Calculated properties

According to r²SCAN + T-matrix and Boltzmann transport, an interstitial C atom in zincblende InP (space group F4̄3m) (q = +2, defect density 1×10²⁰ cm⁻³, without phonon-carrier scattering) (remark: this method missed its lab check on dopants that give free carriers; the defect's scattering is probably a little low) has a relative reduction in κph (300 K) of 77 % and an excess thermal resistivity at 300 K of 53 m K/kW.
At the PBE0-D3(BJ)/SMD//B3LYP-D4 level, the aqueous cleavage of the Si-O bond of Si(CH3)2-O in the ring Si(CH3)2O(SiH2O)3 (a cluster model of a low-k organosilicate) by water (3 additional explicit water molecules, pure water, direct pathway without an adduct) (remark: this method missed its lab check) shows a Δ‡G at 25 °C (greatest increase from the reactants or any preceding local minimum) of 128.4 kJ/mol and a log10 of the pseudo-first-order Eyring rate constant per bond in s⁻¹ at 25 °C in pure water of -9.7.
According to DFT-HSE06, a missing arsenic atom with 2 added fluorine atoms near the interface of Al₂O₃ with the cation-terminated In₀.₅Ga₀.₅As(001) substrate (d = 2.0 Å into In₀.₅Ga₀.₅As, measured from interface 1 (Al₂O₃ on the upper, cation-terminated (001) face of In₀.₅Ga₀.₅As)) (remark: one site in one model; includes a wider rearrangement of the stack; not checked against measurements) has a binding energy (positive if bound) relative to 2 separate atoms of interstitial F 6.6 Å into the In0.5Ga0.5As (Fermi level at the VBM of In0.5Ga0.5As) of 3.78 eV, a binding energy (positive if bound) relative to 2 separate atoms of interstitial F 6.6 Å into the In0.5Ga0.5As (Fermi level at mid-gap of In0.5Ga0.5As) of 3.58 eV and a binding energy (positive if bound) relative to 2 separate atoms of interstitial F 6.6 Å into the In0.5Ga0.5As (Fermi level at the CBM of In0.5Ga0.5As) of 3.06 eV.
According to PBEsol on HSE06 geometries, Ti on the Hf site in ferroelectric orthorhombic HfO₂ (charge +2, spin 1, about C1 symmetry, nucleus: Ti with 7 O at 1.91 to 2.25 Å, part of the defect, 2.25 Å from the atom with the most spin) (remark: not checked against measurements; a lower, rearranged state exists; the electron may be partly the host's own) has a nuclear quadrupole coupling constant CQ of ⁴⁷Ti of 29.2 MHz.
According to r²SCAN+rVV10, a gain peak (mostly the umbrella of CH3 bonded to C) in the infrared difference spectrum (after less before, reacting groups only, field normal to the surface, 20 cm-1 line width) of the step O-H* + SiMe3(NEt2) → O-SiMe2(NEt2)* + CH4 on α-cristobalite SiO2(101) with 4.9 single silanols per nm² (1.6 nm² cell) (remark: such values missed their lab check in r2SCAN+rVV10; the product may have lower forms) has a harm. freq. of 1396 cm⁻¹.
At the r²SCAN ΔSCF level, an interstitial Ni atom next to a substitutional Se atom in diamond cubic Si (space group Fd3̄m) (charge 0, atom: Si with 3 Si at 2.33 to 2.35 Å and 1 Se at 2.48 Å, 2.5 Å from the defect) (remark: such values missed their lab check; one k-point can split like atoms by about 0.3 eV; the frozen core may make Si's shifts 10 to 20% too large) shows a Si 2p core-level shift (CLS) referenced to the ideal bulk crystal of 0.28 eV, a Si 2p BE shift due to initial-state effects, relative to the perfect lattice of 0.62 eV and a final-state term of the Si 2p CLS (referenced to the defect-free bulk) of -0.34 eV.
At the RPBE level, a vacancy on the Al sublattice next to an interstitial N atom in MoAl₅ (space group R3̄c) (vacancy on the 12c Al site, in a hole beside the vacant site) (remark: not checked against measurements; probably only metastable against splitting into two defects) shows a formation energy relative to the most stable N site in the extreme Al-rich limit, where a native defect has zero formation energy of 1.35 eV, a formation energy relative to the most stable N site in the extreme Mo-rich limit, where a native defect has zero formation energy of 0.85 eV and a formation energy relative to the most stable N site, at the midpoint of the chemical potential range of 1.10 eV.
According to r²SCAN on HSE06 geometries, Si on the P site in zincblende GaP (space group F4̄3m) (q = 0, S = 1/2, approximate Cs symmetry) (remark: probably depends on the cell's size; sensitive to the k-mesh) has an integrated spin density summed over all Ga sites of 0.18 electrons, an integrated spin density summed over all P sites of 0.66 electrons and an integrated spin density summed over all Si sites of 0.17 electrons.
According to DD-PBE0 on HSE06 geometries, F on the O site next to Al on the Zr site in ordered Hf₀.₅Zr₀.₅O₂ (space group Pc) (polar orthorhombic phase, Hf and Zr in alternate (001) planes, charge +1, spin 1/2, on the O site with 2 Hf and 1 Zr at a mean 2.11 Å, about C1 symmetry, nucleus: F with 2 Hf at 2.11 to 2.26 Å and 1 Al at 2.29 Å, part of the defect, 2.92 Å from the atom with the most spin) (remark: a lower, rearranged state exists) has an isotropic ¹⁹F hyperfine coupling constant of -8.03 MHz, an axial component b of the fluorine-19 hyperfine interaction (A∥ = a_iso + 2b) of 1.84 MHz and a N↑ − N↓ in the atom's Voronoi cell of -0.001 electrons.
According to r²SCAN on PBEsol geometries, randomly placed Nb atoms on Al sites in CuAl2 (space group I4/mcm) (11.9 per 100 lattice sites, or 18% of the Al sites) has an estimated relative weight of Cu states in the Fermi-level PDOS of 33 %, an estimated relative weight of Al states in the Fermi-level PDOS of 17 % and an estimated relative weight of Nb states in the Fermi-level PDOS of 51 %.
According to RPBE//r²SCAN+rVV10, the reaction H2O(g) → O(surface) + H2(g) on iridium (111) surface, bare before adsorption, with 7.9 × 10¹⁴ O atoms/cm² adsorbed (simulation cell with a 0.76 nm² cross-section parallel to the surface) (remark: r2SCAN+rVV10 missed its lab check) has a mean ΔE_rxn from zero up to this coverage of 1.15 eV.
At the DFT-r2SCAN level, Co substituting for Al at the coincidence interface of Al-terminated θ-CuAl2(001) with Ti(0001) (substituting for Al 0.8 Å from the interface plane, one solute atom per 1.08 nm², matched at 3:15 surface cells, rotated by 15°, Ti strained by 0.1% and -3.6%) (remark: not checked against measurements; an idealized interface, with no sites tried inside the Ti; the partner has distorted; may depend strongly on the coverage; the host has moments that may be an artifact; the interface was relaxed in a higher electronic state) shows a segregation energy E_seg (zero: solute substituting in bulk CuAl₂, negative: bound) of -0.61 eV.
At the PBEsol ΔSCF on r²SCAN geometries level, an interstitial F atom next to As on the Si site in 4H-SiC (space group P6₃mc) (4H polytype, charge 0, on the Si site with 4 C at 1.88 to 1.89 Å, atom: C with 3 Si at 1.85 to 1.96 Å, 1 As at 1.95 Å and 1 F at 2.26 Å, 2.0 Å from the defect) (remark: such values missed their lab check) shows a C 1s core-level shift relative to the same site in the perfect crystal of 0.50 eV and a C 1s core-level shift with respect to the site-averaged pristine bulk value of 0.47 eV.
At the r²SCAN-D4/SMD//B3LYP-D4 level, aqueous Cd-Se scission with OH⁻ as the etching species (Cd(OH)(H₂O)₂-SeH cluster for CdSe) (1 M etchant, +3 explicit H2O, hydrolytic cleavage) (remark: this method missed its lab check; the metal has fewer neighbors than in many solids, so may react far more easily than its film; the metal may hold too few waters; ωB97M-V's barriers on metals are below measured ones) shows a Δ‡G at 25 °C (greatest increase from the reactants or any preceding local minimum) of 61.6 kJ/mol and a log10 k (Eyring, per bond, k in s⁻¹, 25 °C, 1 M etchant) of 2.0.
According to DFT (LDA), antipolar Pbca-ZrO₂ with 3.12% of the host cations replaced by zinc and 1.56% of the oxygen sites left vacant to compensate (epitaxially strained to the (001) plane of the polar phase at +2% biaxial strain, in its own lowest-energy orientation, single Zr₃₁ZnO₆₃ SQS) (remark: not checked against measurements) has a min(apc, bpc, cpc) of 4.904 angstrom, an intermediate pseudo-cubic cell parameter of 5.114 angstrom and a maximum pseudocubic lattice parameter of 5.310 angstrom.
According to HISS, O_i near the Al₂O₃/Al₀.₂₅Ga₀.₇₅N(0001) interface (0.5 Å into the Al0.25Ga0.75N from interface 1, the Ga face, (0001), of Al0.25Ga0.75N against Al2O3, bonded to 1 Al + 3 Ga at charge +2, bonded to 1 Al + 2 Ga at charge -2) (remark: one site in one model; includes a wider rearrangement of the stack; the defect moves or rebonds away from this site; its depth differs with its charge; the same calculation in HSE06 missed its lab check) has an effective U for charge state 0 of 2.11 eV and an effective U for charge state -1 of -0.24 eV.
According to PBE0-D3(BJ)/SMD//B3LYP-D4 with 12 explicit outer waters, the proton dissociation step [Bi(C₂HO₄)(H₂O)₆]^2+ <=> [Bi(C₂O₄)(H₂O)₆]^+ + H^+ in water (ligand, in any protonation state: oxalate) (remark: the same calculation in ωB97M-V/SMD missed its lab check; the method's mean absolute error on like measurements is 2.2 log units) has a pK_a at 25 °C of -4.5.
According to DFT-r2SCAN, a Ga atom (bonded to 4 O; 3.34 Å from the defect) at an O vacancy (charge +2; the missing O was bonded to 3 Ga; nearest metals Ga at 1.9 Å, Ga at 2.4 Å, Ga at 2.7 Å, Ga at 3.0 Å and Ga at 3.2 Å) in Ga₂O₃ with an amorphous structure (remark: not checked against measurements; a learned potential made the glass; without the cell's charged background, about 0.2 eV higher per unit of positive charge; with the core hole its sign may differ) has an initial-state gallium 1s core-electron binding energy minus its mean value in the film without defects of 0.54 eV and a Ga 1s binding energy shift in the initial-state approximation, relative to the same atom without the defect of 0.38 eV.
At the PBEsol ΔSCF on r²SCAN+rVV10 geometries level, a surface In atom (bonded to 3 As, and to 2 O of the adsorbate; 2.4 Å below the adsorbate-free surface's top heavy atom) beside intact adsorbed RuO4 on bare In₀.₅Ga₀.₅As(110) surface (coverage = 0.69/nm2) (remark: its lab check passed, but had no case like this; the alloy is an ordered stand-in; a bond of the surface opens) shows an In 3d5/2 binding energy shift relative to the substrate peak of -0.02 eV.
According to RPBE//rev-vdW-DF2, the Mo(CH₃)Cl₃ + H → MoCl₃ + CH₄ reaction with all species adsorbed on Mo(111) (remark: this method puts whole depositions too far uphill) has a reaction energy E_rxn, non-interacting separate adsorbates of -0.88 eV.
According to HSE06 on r²SCAN+rVV10 geometries, Pca2₁ HfO₂ with 3.12% Be on cation sites, compensated by vacancies on 1.56% of O sites (epitaxially strained to the (001) plane of the polar phase at 0% biaxial strain, in its own lowest-energy orientation, single Hf₃₁BeO₆₃ SQS) (remark: not checked against measurements) has an energy relative to the polar o-phase (Pca2_1) film of 0.0 meV per formula unit.
At the RPBE//rev-vdW-DF2 level, H loss from adsorbed Si₃H₈ to give SiH₃SiHSiH₃* and H* on the Co/Si termination of CoSi(100) after preadsorption of 3.4 CH₂CHCH₂/nm² (1.17 nm² of surface per periodic cell) (remark: not checked against measurements; the layer rearranges into a higher form than its reference, and a lower one may exist; it may split as it lands) shows a reaction energy E_rxn, non-interacting separate adsorbates of 0.22 eV.
At the DFT-r2SCAN level, the tetragonal P42/nmc phase of Hf₀.₅Zr₀.₅O₂ with La on 6.25% of the cation sublattice, 1.56% of O sites vacant for charge compensation and a further 3.12% vacant without compensation (zero stress, one Hf₁₅Zr₁₅La₂O₆₁ special quasirandom structure (SQS)) (remark: the same calculation in r2SCAN+rVV10 missed its lab check; the tetragonal cell is distorted, and is tetragonal only on average) shows a total energy difference with respect to the polar Pca2_1 polymorph of 14.5 meV per formula unit.
According to r²SCAN with half a core hole, an O atom (neighbours Ga at 1.91 Å (which has 5 O), Zn at 1.95 Å (4 O), Zn at 1.98 Å (4 O), In at 2.20 Å (6 O)) in a-InGaZnO (In:Ga:Zn = 2:3:1) (sample 3, generated by quenching, no defect introduced, smeared by 1 eV, energy axis anchored to the peak position measured for ZnO) (remark: such values missed their lab check; a learned potential made the glass) has an O K-edge absorption onset at a cross section of 0.25 Mb of 532.67 eV, a center of gravity of the O K-edge absorption from 528 to 548 eV of 538.96 eV, a X-ray absorption peak energy Ep (O K edge, 1st of 2 peaks) of 535.6 eV and an O K-edge NEXAFS peak energy (2nd peak out of 2) of 537.9 eV.
At the DD-PBE0 on HSE06 geometries level, B on Mg's site next to a vacancy of O in MgO (space group Fm-3m) (charge +2, spin 1/2, about Cs symmetry, nucleus: O with 6 Mg at 2.05 to 2.12 Å, 2.1 Å from the atom with the most spin, mean of 2 alike) shows a Fermi contact hyperfine coupling a_iso of ¹⁷O of -20.8 MHz, a ¹⁷O dipolar hyperfine coupling T (A∥ = a_iso + 2T) of -3.61 MHz, a nuclear quadrupole coupling constant of ¹⁷O of -0.43 MHz and a N↑ − N↓ in the atom's Voronoi cell of 0.024 electrons.
According to DFT-r2SCAN, slip along [0001] on the (112̄0) plane of SnCo (space group P6/mmm) (d = 1.31 Å between the atomic planes on either side of the cut) (remark: not checked against measurements; an electronic state is unsure) has a theoretical shear strength from the maximum slope of the γ-surface slip path, with relaxation only perpendicular to the slip plane of 19.03 GPa.
At the r²SCAN+rVV10 level, barium and niobium co-doped tetragonal-phase ZrO₂ (P42/nmc), at 6.25% and 12.5% of cation sites, respectively (zero stress, one Zr₂₆Nb₄Ba₂O₆₄ special quasirandom structure (SQS)) (remark: the tetragonal cell is distorted, and is tetragonal only on average) shows an effective coordination number (ECN) of Nb of 5.2, a d_mean(Nb), bond length of 1.963 angstrom, an effective coordination number (ECN) of Zr of 6.3, a d_mean(Zr), bond length of 2.141 angstrom, an effective coordination number (ECN) of Ba of 7.8 and a d_mean(Ba), bond length of 2.554 angstrom.
At the r²SCAN+rVV10 level, Ruddlesden-Popper Sr5Ti4O13 with 1 Hf for Ti in 2 formula units (stress-free, space group C2) (remark: not checked against measurements) shows a fraction of O character at the top of the valence band of 0.98 and a Ti character of the CBM of 0.95.
According to r²SCAN+rVV10, a bilayer of HfSSe (S-Hf-Se from the bottom) with its upper layer shifted 1/6 of the cell's long diagonal from AbC CaB stacking (stacking written bottom to top (capitals = anions), AbC AbC at 1/3) (remark: not checked against measurements) has an E_rel (reference: AbC AbC stacking) of 48.89 meV per unit cell, a vdW gap d_vdW (atomic plane to atomic plane) of 3.429 angstrom and an out-of-plane potential difference (top minus bottom, in vacuum) of -103.9 mV.
According to DFT-r2SCAN, a Ga atom (bonded to 4 O; 3.53 Å from the defect) at an O vacancy holding one H (charge -1; as H on metal; the missing O was bonded to 2 In and 1 Ga; nearest metals Zn at 1.6 Å, Ga at 1.7 Å, In at 2.3 Å, In at 2.5 Å and In at 3.7 Å) in amorphous In-Ga-Zn oxide (In:Ga:Zn = 1:2:1) (remark: not checked against measurements; a learned potential made the glass; metals trap two of the electrons, and in HSE06 such forms are almost never as stable as charge +1; without the cell's charged background, about 0.2 eV higher per unit of positive charge; with the core hole its sign may differ) has an initial-state gallium 1s core-electron binding energy minus its mean value in the film without defects of 0.13 eV and a Ga 1s binding energy shift in the initial-state approximation, relative to the same atom without the defect of 0.14 eV.
According to r²SCAN+rVV10 on r²SCAN geometries, interstitially incorporated Mg in amorphous Ta₃N₅ (net charge +2, Fermi energy at midgap, cell average over ground-state sites) (remark: not checked against measurements; a learned potential made the glass; the glass settled further in some cells) has an insertion energy relative to bulk Mg of -3.69 eV and a solution energy (atomic Mg reference) of -5.51 eV.
At the DFT-HSE06 level, N on O's site near the interface of amorphous Al2O3 on amorphous In3GaZn2O8 (0.1 Å into the amorphous In3GaZn2O8 from interface 1, at a site bonded to 1 Al + 1 Ga + 1 In) (remark: one site in one model; its depth differs with its charge) shows a net spin moment of the cell at charge +5 of 0.00 Bohr magnetons, a N–O bond length, the shortest bond of the N atom, in charge state +5 of 1.193 angstrom and a Q(N) from IAO analysis, charge state +5 of 0.34 e.